DFT results

[LAK on r2SCAN geometries] melt-quenched amorphous InGaZnO4 (quench rate 270 K/ps), In atom (neighbours O at 2.08, 2.15, 2.18 and 2.38 Å; nearest metal Ga at 2.99 Å; 1.13 Å from the defect) with the most spin in its sphere at an O vacancy (charge +1; the missing O was bonded to 2 In and 1 Ga; nearest metals In at 1.1 Å, In at 2.4 Å, Ga at 2.9 Å, Ga at 3.3 Å and Zn at 3.7 Å) (remark: a learned potential made the glass; the structure isn't a minimum in HSE06; this form is never the stable one in HSE06): s-orbital spin population in the atom's PAW sphere = 0.105 electrons, spin-up minus spin-down p occupancy of the atom's PAW sphere = 0.059 electrons, local d spin magnetization in the PAW sphere = 0.004 electrons
[HSE06 on r2SCAN geometries] amorphous In-Ga oxide (In:Ga = 1:5), O atom (neighbours Ga at 1.84 Å (which has 4 O), Ga at 1.86 Å (4 O), In at 2.13 Å (5 O); 5.37 Å from the defect) at an O vacancy holding one H (charge 0; as H on metal; the missing O was bonded to 3 Ga; nearest metals Ga at 1.7 Å, Ga at 1.8 Å, Ga at 2.2 Å, Ga at 3.4 Å and Ga at 3.5 Å) (remark: a learned potential made the glass; it may ionize in a larger cell; this form is never the stable one in HSE06): s-orbital spin population in the atom's PAW sphere = 0.014 electrons, spin-up minus spin-down p occupancy of the atom's PAW sphere = 0.044 electrons
[LAK on r2SCAN geometries] amorphous In-Zn mixed oxide with a molar In-to-Zn ratio of 1:3, O atom (neighbours Zn at 1.97 Å (which has 4 O), Zn at 1.99 Å (4 O), Zn at 2.00 Å (4 O), Zn at 2.17 Å (5 O); 2.41 Å from the defect) at interstitial H (charge 0; as H on metal; nearest metals Zn at 1.8 Å, Zn at 1.8 Å, Zn at 2.4 Å, Zn at 3.0 Å and Zn at 3.1 Å) (remark: a learned potential made the glass; the structure isn't a minimum in HSE06; this form is never the stable one in HSE06): s-orbital spin population in the atom's PAW sphere = 0.004 electrons, spin-up minus spin-down p occupancy of the atom's PAW sphere = 0.160 electrons
[LAK on r2SCAN geometries] amorphous In-Ga-Zn oxide (In:Ga:Zn = 1:4:1), H atom (neighbours Ga at 1.83 Å (which has 4 O); nearest O at 2.64 and 2.74 Å; H at 0.908 Å) at an O vacancy holding two H (charge +1; as H2; the missing O was bonded to 1 In and 2 Ga; nearest metals Ga at 2.1 Å, In at 2.5 Å, Ga at 2.6 Å, Ga at 2.9 Å and Ga at 3.4 Å) (remark: a learned potential made the glass; this form is never the stable one in HSE06): s-orbital spin population in the atom's PAW sphere = 0.031 electrons
[r2SCAN] amorphous In-Ga-Zn-O (In:Ga:Zn = 5:1:3), In atom (neighbours O at 2.12, 2.19, 2.21, 2.26 and 2.26 Å; nearest metal In at 3.11 Å; 2.02 Å from the defect) with the most spin in its sphere at an O vacancy (charge +1; the missing O was bonded to 4 In; nearest metals In at 2.0 Å, In at 2.0 Å, In at 2.3 Å, In at 3.6 Å and In at 3.7 Å) (remark: a learned potential made the glass; it may ionize in a larger cell; this form is never the stable one in HSE06): s-orbital spin population in the atom's PAW sphere = 0.049 electrons, spin-up minus spin-down p occupancy of the atom's PAW sphere = 0.038 electrons, local d spin magnetization in the PAW sphere = 0.007 electrons
[LAK on r2SCAN geometries] amorphous In-Ga-Zn-O (In:Ga:Zn = 2:3:1), Ga atom (neighbours O at 1.83, 1.84 and 1.91 Å; nearest metal Zn at 3.12 Å; 1.85 Å from the defect) with the most spin in its sphere at an O vacancy (charge +1; the missing O was bonded to 2 Ga and 1 Zn; nearest metals Ga at 1.8 Å, Zn at 2.0 Å, In at 2.5 Å, Ga at 3.0 Å and Zn at 3.2 Å) (remark: a learned potential made the glass; it may ionize in a larger cell; this form is never the stable one in HSE06): s-orbital spin population in the atom's PAW sphere = 0.110 electrons, spin-up minus spin-down p occupancy of the atom's PAW sphere = 0.091 electrons, local d spin magnetization in the PAW sphere = 0.005 electrons
[LAK on r2SCAN geometries] amorphous In-Ga-Zn-O (In:Ga:Zn = 1:1:2), O atom (neighbours Ga at 1.86 Å (which has 4 O), In at 2.10 Å (5 O), In at 2.11 Å (4 O); 3.51 Å from the defect) at an O vacancy (charge +1; the missing O was bonded to 1 In, 1 Ga and 2 Zn; nearest metals Zn at 1.8 Å, In at 2.0 Å, Zn at 2.3 Å, Ga at 2.5 Å and Zn at 3.2 Å) (remark: a learned potential made the glass; it may ionize in a larger cell; this form is never the stable one in HSE06): s-orbital spin population in the atom's PAW sphere = 0.007 electrons, spin-up minus spin-down p occupancy of the atom's PAW sphere = 0.046 electrons
[r2SCAN] amorphous In-Ga-Zn-O (In:Ga:Zn = 1:3:6), O atom (neighbours Zn at 1.86 Å (which has 3 O), Zn at 1.88 Å (3 O), Zn at 1.97 Å (4 O); 2.98 Å from the defect) at an O vacancy (charge +1; the missing O was bonded to 4 Zn; nearest metals Zn at 1.9 Å, Zn at 2.0 Å, Zn at 2.3 Å, Zn at 2.5 Å and Zn at 2.6 Å) (remark: a learned potential made the glass; it may ionize in a larger cell; this form is never the stable one in HSE06): s-orbital spin population in the atom's PAW sphere = 0.006 electrons, spin-up minus spin-down p occupancy of the atom's PAW sphere = 0.031 electrons
[LAK on r2SCAN geometries] amorphous In-Ga mixed oxide with a molar In-to-Ga ratio of 1:1, O atom (neighbours Ga at 1.92 Å (which has 5 O), In at 2.12 Å (5 O), In at 2.21 Å (6 O), In at 2.44 Å (4 O); 2.79 Å from the defect) at an O vacancy (charge +1; the missing O was bonded to 2 In and 1 Ga; nearest metals In at 2.1 Å, In at 2.3 Å, Ga at 3.3 Å, In at 3.4 Å and In at 3.6 Å) (remark: a learned potential made the glass; it may ionize in a larger cell; this form is never the stable one in HSE06): s-orbital spin population in the atom's PAW sphere = 0.015 electrons, spin-up minus spin-down p occupancy of the atom's PAW sphere = 0.047 electrons
[LAK on r2SCAN geometries] amorphous In-Ga-Zn oxide (In:Ga:Zn = 1:3:2), Ga atom (neighbours O at 1.85, 1.87, 1.92, 2.01 and 2.07 Å; nearest metal Ga at 2.80 Å; 5.24 Å from the defect) at an O vacancy (charge +1; the missing O was bonded to 2 In, 1 Ga and 1 Zn; nearest metals In at 2.0 Å, In at 2.0 Å, Ga at 2.2 Å, Zn at 2.5 Å and Zn at 3.6 Å) (remark: a learned potential made the glass; this form is never the stable one in HSE06): s-orbital spin population in the atom's PAW sphere = 0.002 electrons, spin-up minus spin-down p occupancy of the atom's PAW sphere = 0.002 electrons, local d spin magnetization in the PAW sphere = 0.001 electrons
[HSE06 on r2SCAN geometries] amorphous In-Ga-Zn-O (In:Ga:Zn = 2:1:3), In atom (neighbours O at 2.08, 2.13, 2.13, 2.15 and 2.33 Å; nearest metal Zn at 2.99 Å; 5.32 Å from the defect) at an O vacancy (charge +1; the missing O was bonded to 2 In, 1 Ga and 1 Zn; nearest metals In at 1.9 Å, Zn at 2.2 Å, Ga at 2.3 Å, In at 2.8 Å and Zn at 3.7 Å) (remark: a learned potential made the glass; this form is never the stable one in HSE06): s-orbital spin population in the atom's PAW sphere = 0.002 electrons, spin-up minus spin-down p occupancy of the atom's PAW sphere = 0.001 electrons, local d spin magnetization in the PAW sphere = 0.000 electrons
[r2SCAN] amorphous In-Ga-Zn oxide (In:Ga:Zn = 1:2:1), In atom (neighbours O at 2.15, 2.16, 2.19, 2.22, 2.27 and 2.29 Å; nearest metal Ga at 2.99 Å; 7.05 Å from the defect) at an O vacancy holding one H (charge 0; as H on metal; the missing O was bonded to 1 In and 2 Ga; nearest metals Ga at 1.9 Å, Ga at 1.9 Å, Zn at 3.0 Å, Ga at 3.1 Å and Ga at 3.2 Å) (remark: a learned potential made the glass; this form is never the stable one in HSE06): s-orbital spin population in the atom's PAW sphere = 0.006 electrons, spin-up minus spin-down p occupancy of the atom's PAW sphere = 0.003 electrons, local d spin magnetization in the PAW sphere = 0.001 electrons
[r2SCAN] amorphous In-Zn mixed oxide with a molar In-to-Zn ratio of 5:1, Zn atom (neighbours O at 1.98, 2.03, 2.03 and 2.09 Å; H at 1.85 Å; nearest metal Zn at 2.98 Å; 1.85 Å from the defect) at interstitial H (charge 0; as H on metal; nearest metals Zn at 1.9 Å, Zn at 2.8 Å, Zn at 3.0 Å, In at 3.0 Å and In at 3.1 Å) (remark: a learned potential made the glass; this form is never the stable one in HSE06): s-orbital spin population in the atom's PAW sphere = -0.010 electrons, spin-up minus spin-down p occupancy of the atom's PAW sphere = 0.003 electrons, local d spin magnetization in the PAW sphere = 0.043 electrons
[HSE06 on r2SCAN geometries] amorphous In-Ga-Zn-O (In:Ga:Zn = 1:1:4), Zn atom (neighbours O at 1.90, 1.97, 2.05 and 2.06 Å; H at 1.78 Å; nearest metal Zn at 2.96 Å; 1.78 Å from the defect) at interstitial H (charge 0; as H on metal; nearest metals Zn at 1.8 Å, Zn at 1.8 Å, Ga at 3.1 Å, In at 3.1 Å and Zn at 3.2 Å) (remark: a learned potential made the glass; the structure isn't a minimum in HSE06; this form is never the stable one in HSE06): s-orbital spin population in the atom's PAW sphere = -0.013 electrons, spin-up minus spin-down p occupancy of the atom's PAW sphere = 0.003 electrons, local d spin magnetization in the PAW sphere = 0.066 electrons
[LAK on r2SCAN geometries] amorphous In-Ga-Zn-O (In:Ga:Zn = 3:1:1), In atom (neighbours O at 2.13, 2.13, 2.16, 2.22, 2.23 and 2.28 Å; nearest metal Zn at 3.03 Å; 5.09 Å from the defect) at an O vacancy (charge +1; the missing O was bonded to 4 In; nearest metals In at 1.9 Å, In at 2.1 Å, In at 2.3 Å, In at 2.8 Å and Zn at 3.8 Å) (remark: a learned potential made the glass; the structure isn't a minimum in HSE06; this form is never the stable one in HSE06): s-orbital spin population in the atom's PAW sphere = 0.002 electrons, spin-up minus spin-down p occupancy of the atom's PAW sphere = 0.002 electrons, local d spin magnetization in the PAW sphere = 0.001 electrons
[HSE06 on r2SCAN geometries] amorphous In-Zn mixed oxide with a molar In-to-Zn ratio of 1:5, O atom (neighbours Zn at 2.00 Å (which has 4 O), Zn at 2.01 Å (4 O), In at 2.14 Å (5 O), In at 2.21 Å (4 O); 2.61 Å from the defect) at an O vacancy (charge +1; the missing O was bonded to 2 In and 2 Zn; nearest metals In at 2.0 Å, Zn at 2.1 Å, In at 2.5 Å, Zn at 2.6 Å and Zn at 3.4 Å) (remark: a learned potential made the glass; it may ionize in a larger cell; this form is never the stable one in HSE06): s-orbital spin population in the atom's PAW sphere = 0.008 electrons, spin-up minus spin-down p occupancy of the atom's PAW sphere = 0.055 electrons